Relaxed structures from a DFT study of the N-terminated rock-salt TaN(111) / Al-terminated θ-CuAl2(110) junction

They can include metastable forms and reference structures, such as a clean host or a free molecule. Learned potentials proposed many of the starting structures, and made any amorphous part.

The stack (Al30Cu18N28Ta28), relaxed in r2SCAN under constraints:
104
Lattice="8.291 0 0 -4.2113 7.2174 0 0 0 34" pbc="T T F"
Ta 1.727 0.368 6.5
Ta 7.048 1.399 6.5
Ta 4.078 2.43 6.5
Ta 1.107 3.461 6.5
Ta -1.863 4.492 6.5
Ta 3.457 5.523 6.5
Ta 0.487 6.554 6.5
N 3.507 0.709 7.751
N 0.536 1.74 7.751
N 5.857 2.771 7.751
N 2.886 3.802 7.751
N -0.084 4.833 7.751
N -3.055 5.864 7.751
N 2.266 6.895 7.751
Ta 8.257 0.018 9.001
Ta 5.286 1.049 9.001
Ta 2.316 2.08 9.001
Ta -0.655 3.111 9.001
Ta 4.666 4.142 9.001
Ta 1.695 5.173 9.001
Ta -1.275 6.205 9.001
N 1.745 0.359 10.252
N 7.065 1.39 10.252
N 4.095 2.421 10.252
N 1.124 3.452 10.252
N -1.846 4.483 10.252
N 3.474 5.514 10.252
N 0.504 6.545 10.252
Ta 3.524 0.699 11.502
Ta 0.554 1.731 11.502
Ta 5.874 2.762 11.502
Ta 2.904 3.793 11.502
Ta -0.067 4.824 11.502
Ta -3.037 5.855 11.502
Ta 2.283 6.886 11.502
N 8.274 0.009 12.753
N 5.303 1.04 12.753
N 2.333 2.071 12.753
N -0.638 3.102 12.753
N 4.683 4.133 12.753
N 1.712 5.164 12.753
N -1.258 6.195 12.753
Ta 1.715 0.326 13.994
Ta 7.06 1.346 14.014
Ta 4.183 2.427 14.04
Ta -1.841 4.531 13.976
Ta 3.527 5.484 13.976
Ta 0.503 6.582 14.045
Ta 1.135 3.455 14.174
N 2.915 3.769 15.047
N -0.056 4.817 14.963
N -3.027 5.853 14.975
N 3.488 0.724 15.095
N 0.569 1.735 15.051
N 5.937 2.805 15.108
N 2.31 6.809 15.101
Al 2.876 0.939 16.891
Al -1.792 3.371 16.864
Al 2.556 6.168 16.899
Cu 0.57 2.151 17.121
Cu 2.662 3.535 17.164
Cu 4.603 4.804 17.767
Cu -1.534 5.815 17.817
Cu 6.737 1.173 17.952
Al 0.536 4.535 18.031
Cu 0.528 7.028 18.008
Al -3.592 7.188 18.346
Al 4.575 2.349 18.471
Al 1.791 2.406 19.541
Al 3.207 4.69 19.784
Al 3.165 0.085 19.878
Al -0.912 2.429 19.894
Al -2.325 4.694 19.875
Al 1.98 7.07 19.965
Al 0.478 4.738 20.981
Al 4.618 2.365 21.223
Al -3.695 7.181 21.166
Cu 0.507 2.363 21.943
Cu 2.531 3.555 21.941
Cu -1.615 5.949 21.942
Cu 0.441 7.148 21.944
Cu 6.725 1.16 22.006
Cu 4.592 4.766 21.985
Al 2.57 1.15 22.737
Al -1.597 3.556 22.737
Al 2.526 5.962 22.737
Al -0.168 1.106 24.086
Al 5.308 1.194 24.086
Al 3.956 3.512 24.086
Al 1.141 3.6 24.086
Al -0.211 5.918 24.086
Al -3.027 6.006 24.086
Al 2.57 1.15 25.435
Al -1.597 3.556 25.435
Al 2.526 5.962 25.435
Cu 6.716 1.15 26.227
Cu 0.487 2.353 26.227
Cu 2.548 3.556 26.227
Cu 4.61 4.759 26.227
Cu -1.619 5.962 26.227
Cu 0.443 7.165 26.227
Al 4.632 2.353 27.019
Al 0.465 4.759 27.019
Al -3.703 7.165 27.019

The stack (Al30Cu18N28Ta28), relaxed in r2SCAN under constraints:
104
Lattice="8.291 0 0 -4.2113 7.2174 0 0 0 34" pbc="T T F"
Ta 1.727 0.368 6.5
Ta 7.048 1.399 6.5
Ta 4.078 2.43 6.5
Ta 1.107 3.461 6.5
Ta -1.863 4.492 6.5
Ta 3.457 5.523 6.5
Ta 0.487 6.554 6.5
N 3.507 0.709 7.751
N 0.536 1.74 7.751
N 5.857 2.771 7.751
N 2.886 3.802 7.751
N -0.084 4.833 7.751
N -3.055 5.864 7.751
N 2.266 6.895 7.751
Ta 8.257 0.018 9.001
Ta 5.286 1.049 9.001
Ta 2.316 2.08 9.001
Ta -0.655 3.111 9.001
Ta 4.666 4.142 9.001
Ta 1.695 5.173 9.001
Ta -1.275 6.205 9.001
N 1.745 0.359 10.252
N 7.065 1.39 10.252
N 4.095 2.421 10.252
N 1.124 3.452 10.252
N -1.846 4.483 10.252
N 3.474 5.514 10.252
N 0.504 6.545 10.252
Ta 3.524 0.699 11.502
Ta 0.554 1.731 11.502
Ta 5.874 2.762 11.502
Ta 2.904 3.793 11.502
Ta -0.067 4.824 11.502
Ta -3.037 5.855 11.502
Ta 2.283 6.886 11.502
N 8.274 0.009 12.753
N 5.303 1.04 12.753
N 2.333 2.071 12.753
N -0.638 3.102 12.753
N 4.683 4.133 12.753
N 1.712 5.164 12.753
N -1.258 6.195 12.753
Ta 1.785 0.381 14.018
Ta 4.083 2.443 13.983
Ta 1.161 3.417 13.964
Ta -1.85 4.472 14.017
Ta 3.486 5.478 14.039
Ta 7.112 1.391 14.051
Ta 0.513 6.556 14.096
N 3.554 0.691 14.972
N 2.295 6.877 14.955
N 0.564 1.729 15.058
N 5.849 2.698 15.1
N 2.918 3.792 15.064
N -0.006 4.799 15.085
N -3.065 5.916 15.107
Al 5.285 2.14 16.856
Al 0.603 4.582 16.88
Al -3.295 6.566 16.904
Cu 0.818 1.982 17.15
Cu 2.929 3.372 17.103
Cu 7.166 0.708 17.765
Cu 0.803 6.916 17.801
Al 2.944 0.983 18.014
Cu 5.043 4.339 17.951
Cu -1.26 5.712 18.012
Al 2.863 5.54 18.358
Al -1.087 3.171 18.458
Al 1.672 3.105 19.511
Al 0.253 0.828 19.791
Al 5.785 0.828 19.871
Al 4.369 3.09 19.881
Al 0.31 5.433 19.88
Al -2.732 5.669 19.957
Al 2.98 0.785 20.974
Al -1.16 3.16 21.217
Al 2.939 5.566 21.18
Cu 0.927 1.97 21.937
Cu 2.951 3.161 21.934
Cu -1.196 5.59 21.939
Cu 0.858 6.794 21.938
Cu 7.154 0.764 21.985
Cu 5.023 4.363 21.999
Al 5.053 1.968 22.733
Al 0.885 4.374 22.733
Al -3.282 6.78 22.733
Al 2.315 1.924 24.082
Al -0.501 2.012 24.082
Al -1.853 4.33 24.082
Al 3.623 4.418 24.082
Al 2.271 6.735 24.082
Al -0.544 6.824 24.082
Al 5.053 1.968 25.431
Al 0.885 4.374 25.431
Al -3.282 6.78 25.431
Cu 7.136 0.765 26.223
Cu 0.907 1.968 26.223
Cu 2.969 3.171 26.223
Cu 5.031 4.374 26.223
Cu -1.199 5.577 26.223
Cu 0.863 6.78 26.223
Al 2.991 0.765 27.015
Al -1.177 3.171 27.015
Al 2.947 5.577 27.015

The stack (Al30Cu18N28Ta28), relaxed in r2SCAN under constraints:
104
Lattice="8.291 0 0 -4.2113 7.2174 0 0 0 34" pbc="T T F"
Ta 1.727 0.368 6.5
Ta 7.048 1.399 6.5
Ta 4.078 2.43 6.5
Ta 1.107 3.461 6.5
Ta -1.863 4.492 6.5
Ta 3.457 5.523 6.5
Ta 0.487 6.554 6.5
N 3.507 0.709 7.751
N 0.536 1.74 7.751
N 5.857 2.771 7.751
N 2.886 3.802 7.751
N -0.084 4.833 7.751
N -3.055 5.864 7.751
N 2.266 6.895 7.751
Ta 8.257 0.018 9.001
Ta 5.286 1.049 9.001
Ta 2.316 2.08 9.001
Ta -0.655 3.111 9.001
Ta 4.666 4.142 9.001
Ta 1.695 5.173 9.001
Ta -1.275 6.205 9.001
N 1.745 0.359 10.252
N 7.065 1.39 10.252
N 4.095 2.421 10.252
N 1.124 3.452 10.252
N -1.846 4.483 10.252
N 3.474 5.514 10.252
N 0.504 6.545 10.252
Ta 3.524 0.699 11.502
Ta 0.554 1.731 11.502
Ta 5.874 2.762 11.502
Ta 2.904 3.793 11.502
Ta -0.067 4.824 11.502
Ta -3.037 5.855 11.502
Ta 2.283 6.886 11.502
N 8.274 0.009 12.753
N 5.303 1.04 12.753
N 2.333 2.071 12.753
N -0.638 3.102 12.753
N 4.683 4.133 12.753
N 1.712 5.164 12.753
N -1.258 6.195 12.753
Ta -1.882 4.535 13.947
Ta 7.069 1.275 13.952
Ta 1.249 3.448 14.005
Ta 3.453 5.511 13.96
Ta 1.672 0.442 14.101
Ta 4.258 2.466 14.142
Ta 0.479 6.343 14.145
N 2.969 3.761 14.99
N 3.572 0.693 15.051
N 6.029 2.763 15.083
N -3.088 5.862 15.094
N 2.257 6.866 15.061
N 0.476 1.807 15.152
N -0.097 4.674 15.195
Al -0.639 3.05 16.238
Al 4.018 0.789 16.905
Al 4.469 5.639 16.852
Cu 2.117 6.802 17.157
Cu -0.003 5.5 17.47
Cu 0.08 0.808 17.693
Cu 4.16 3.211 17.701
Cu 2.077 2.072 17.826
Cu -2.035 4.315 17.912
Al 6.209 1.872 18.32
Al 2.153 4.519 18.288
Al -2.02 6.805 18.446
Al 0.718 6.75 19.592
Al 3.421 6.794 19.718
Al 3.556 1.874 19.804
Al 0.66 2.023 19.82
Al -0.599 4.362 19.827
Al 4.777 4.475 19.848
Al 6.248 1.972 21.102
Al 2.068 4.396 21.087
Al -2.1 6.785 21.167
Cu 0.02 0.765 21.912
Cu 2.089 1.977 21.899
Cu 4.158 3.172 21.893
Cu -2.066 4.382 21.926
Cu -0.005 5.608 21.894
Cu 2.041 6.793 21.884
Al 4.174 0.774 22.678
Al 0.006 3.18 22.678
Al 4.13 5.585 22.678
Al 1.436 0.73 24.027
Al 6.911 0.818 24.027
Al 5.559 3.135 24.027
Al 2.744 3.224 24.027
Al 1.392 5.541 24.027
Al -1.423 5.63 24.027
Al 4.174 0.774 25.376
Al 0.006 3.18 25.376
Al 4.13 5.585 25.376
Cu 0.028 0.774 26.168
Cu 2.09 1.977 26.168
Cu 4.152 3.18 26.168
Cu -2.078 4.383 26.168
Cu -0.016 5.585 26.168
Cu 2.046 6.788 26.168
Al 6.235 1.977 26.96
Al 2.068 4.383 26.96
Al -2.1 6.788 26.96

The stack (Al30Cu18N28Ta28), relaxed in r2SCAN under constraints:
104
Lattice="8.291 0 0 -4.2113 7.2174 0 0 0 34" pbc="T T F"
Ta 1.727 0.368 6.5
Ta 7.048 1.399 6.5
Ta 4.078 2.43 6.5
Ta 1.107 3.461 6.5
Ta -1.863 4.492 6.5
Ta 3.457 5.523 6.5
Ta 0.487 6.554 6.5
N 3.507 0.709 7.751
N 0.536 1.74 7.751
N 5.857 2.771 7.751
N 2.886 3.802 7.751
N -0.084 4.833 7.751
N -3.055 5.864 7.751
N 2.266 6.895 7.751
Ta 8.257 0.018 9.001
Ta 5.286 1.049 9.001
Ta 2.316 2.08 9.001
Ta -0.655 3.111 9.001
Ta 4.666 4.142 9.001
Ta 1.695 5.173 9.001
Ta -1.275 6.205 9.001
N 1.745 0.359 10.252
N 7.065 1.39 10.252
N 4.095 2.421 10.252
N 1.124 3.452 10.252
N -1.846 4.483 10.252
N 3.474 5.514 10.252
N 0.504 6.545 10.252
Ta 3.524 0.699 11.502
Ta 0.554 1.731 11.502
Ta 5.874 2.762 11.502
Ta 2.904 3.793 11.502
Ta -0.067 4.824 11.502
Ta -3.037 5.855 11.502
Ta 2.283 6.886 11.502
N 8.274 0.009 12.753
N 5.303 1.04 12.753
N 2.333 2.071 12.753
N -0.638 3.102 12.753
N 4.683 4.133 12.753
N 1.712 5.164 12.753
N -1.258 6.195 12.753
Ta 1.742 0.27 13.937
Ta 4.221 2.437 13.963
Ta 1.079 3.548 13.972
Ta -1.809 4.45 13.968
Ta 7.237 1.425 14.108
Ta 3.445 5.406 14.11
Ta 0.42 6.606 14.102
N 3.459 0.795 15.067
N 0.703 1.751 15.086
N 5.917 2.727 15.051
N 2.881 3.664 15.111
N -0.053 4.843 15.098
N -3.007 5.799 15.099
N 2.261 6.933 15.082
Al 2.319 2.119 16.187
Al 6.19 0.191 16.926
Al -2.463 5.412 16.889
Cu -0.186 4.234 17.117
Cu 6.057 2.794 17.152
Cu 4.124 1.453 17.801
Cu 1.984 5.103 17.85
Cu 1.961 0.424 17.986
Al -0.064 1.796 18.011
Cu 3.964 6.481 18.032
Al 4.071 3.884 18.376
Al -0.156 6.316 18.412
Al -1.378 3.827 19.528
Al 5.551 1.516 19.774
Al 1.326 3.803 19.767
Al 2.791 1.58 19.941
Al -2.743 6.11 19.906
Al 2.52 6.342 19.959
Al -0.012 1.455 20.961
Al 4.133 3.84 21.187
Al -0.069 6.231 21.196
Cu 2.063 0.248 21.949
Cu 6.217 2.644 21.93
Cu -0.045 3.823 21.898
Cu 4.079 6.263 21.943
Cu 4.16 1.437 21.988
Cu 2.017 5.019 21.975
Al 6.218 0.231 22.724
Al 2.051 2.637 22.724
Al -2.117 5.043 22.724
Al 3.48 0.187 24.073
Al 0.665 0.275 24.073
Al -0.687 2.593 24.073
Al 4.789 2.681 24.073
Al 3.436 4.999 24.073
Al 0.621 5.087 24.073
Al 6.218 0.231 25.422
Al 2.051 2.637 25.422
Al -2.117 5.043 25.422
Cu 2.073 0.231 26.214
Cu 4.134 1.434 26.214
Cu 6.196 2.637 26.214
Cu -0.033 3.84 26.214
Cu 2.029 5.043 26.214
Cu 4.091 6.246 26.214
Al -0.011 1.434 27.006
Al 4.113 3.84 27.006
Al -0.055 6.246 27.006

The stack (Al30Cu18N28Ta28), relaxed in r2SCAN under constraints:
104
Lattice="8.291 0 0 -4.2113 7.2174 0 0 0 34" pbc="T T F"
Ta 1.727 0.368 6.5
Ta 7.048 1.399 6.5
Ta 4.078 2.43 6.5
Ta 1.107 3.461 6.5
Ta -1.863 4.492 6.5
Ta 3.457 5.523 6.5
Ta 0.487 6.554 6.5
N 3.507 0.709 7.751
N 0.536 1.74 7.751
N 5.857 2.771 7.751
N 2.886 3.802 7.751
N -0.084 4.833 7.751
N -3.055 5.864 7.751
N 2.266 6.895 7.751
Ta 8.257 0.018 9.001
Ta 5.286 1.049 9.001
Ta 2.316 2.08 9.001
Ta -0.655 3.111 9.001
Ta 4.666 4.142 9.001
Ta 1.695 5.173 9.001
Ta -1.275 6.205 9.001
N 1.745 0.359 10.252
N 7.065 1.39 10.252
N 4.095 2.421 10.252
N 1.124 3.452 10.252
N -1.846 4.483 10.252
N 3.474 5.514 10.252
N 0.504 6.545 10.252
Ta 3.524 0.699 11.502
Ta 0.554 1.731 11.502
Ta 5.874 2.762 11.502
Ta 2.904 3.793 11.502
Ta -0.067 4.824 11.502
Ta -3.037 5.855 11.502
Ta 2.283 6.886 11.502
N 8.274 0.009 12.753
N 5.303 1.04 12.753
N 2.333 2.071 12.753
N -0.638 3.102 12.753
N 4.683 4.133 12.753
N 1.712 5.164 12.753
N -1.258 6.195 12.753
Ta 4.099 2.306 13.95
Ta -1.723 4.476 14.004
Ta 3.436 5.569 13.953
Ta 0.482 6.537 13.957
Ta 1.719 0.155 14.148
Ta 6.998 1.468 14.096
Ta 1.29 3.498 14.139
N 0.601 1.723 15.047
N -0.001 4.789 14.99
N 3.498 0.679 15.058
N 5.797 2.833 15.149
N 3.061 3.793 15.081
N 2.231 6.892 15.095
N -3.066 5.703 15.2
Al 4.683 4.074 16.238
Al 1.04 1.822 16.901
Al 1.486 6.673 16.851
Cu 3.349 0.616 17.153
Cu -2.982 6.525 17.443
Cu 5.392 1.845 17.684
Cu 1.179 4.248 17.689
Cu -0.9 3.101 17.814
Cu 3.278 5.344 17.902
Al 3.224 2.903 18.309
Al -0.832 5.546 18.283
Al 7.505 0.619 18.441
Al 1.958 0.573 19.562
Al 4.661 0.622 19.714
Al 0.584 2.918 19.795
Al 5.975 3.077 19.805
Al 4.717 5.416 19.817
Al 1.802 5.524 19.834
Al 3.28 3.035 21.089
Al -0.901 5.457 21.076
Al 7.431 0.627 21.159
Cu 3.28 0.636 21.872
Cu 5.34 1.825 21.9
Cu -0.882 3.036 21.885
Cu 1.187 4.23 21.882
Cu 3.254 5.441 21.915
Cu -2.976 6.668 21.879
Al 1.203 1.834 22.666
Al 5.327 4.24 22.666
Al 1.159 6.646 22.666
Al 6.756 1.79 24.015
Al 3.941 1.878 24.015
Al 2.589 4.196 24.015
Al -0.227 4.284 24.015
Al -1.579 6.602 24.015
Al 3.897 6.69 24.015
Al 1.203 1.834 25.364
Al 5.327 4.24 25.364
Al 1.159 6.646 25.364
Cu 3.287 0.631 26.156
Cu 5.348 1.834 26.156
Cu -0.881 3.037 26.156
Cu 1.181 4.24 26.156
Cu 3.243 5.443 26.156
Cu -2.986 6.646 26.156
Al 7.432 0.631 26.948
Al 3.265 3.037 26.948
Al -0.903 5.443 26.948
